DFT results

Nb$_{2}$MnCoSb$_{2}$ in R3m, no. 160, neutral niobium vacancy defect (10-fold site), vs. pure elements, 24 atoms/cell | GGA-PBE | formation energy 2.46 eV